First-principles data

[WC] NiCu (P3m1), at 2 GPa: net spin moment = 0.20 μ_B/atom
[HSE] MgMo5Se8 (F-43m): calculated direct band gap = 0.855 eV, hole effective mass (harmonic mean over directions) = 2.215 mₑ
[HSE] Ba2AgTl4Al3 (P-4m2): mean atomic volume = 27.6 A^3/atom
[rev-vdW-DF2] SbSeBr (P3m1): median of the optical transition energies = 3.243 eV
[r²SCAN] MgPt5P (P4/mmm): cell parameter a = 3.910 Å, lattice parameter c = 6.963 Å, ρ_calc = 16.07 g/cm^3, mean nearest-neighbour (NN) spacing = 2.528 Å
[LDA] In7GaAs5Sb3 (R3m) (remark: doubtful: it includes the strain energy of another functional's geometry): formation enthalpy = -0.14 eV/atom
[r²SCAN] Zr4Pd4In2BiSb (I-4): calculated E_g = 0.54 eV
[r²SCAN] Li2UO4 (I4/mmm): ρ_calc = 5.375 g/cm^3, mean nearest-neighbour (NN) spacing = 1.930 Å, cell parameter a = 4.345 Å, lattice parameter c = 10.34 Å, average distance from the Li site to its first coordination shell = 1.819 Å